{"formula": "SnPtHf6", "sg": "R-3", "xc": "PET-MAD-S 1.6 (machine-learned potential)", "energy relative to the ordered P-3 structure [meV atom⁻¹]": 13.23}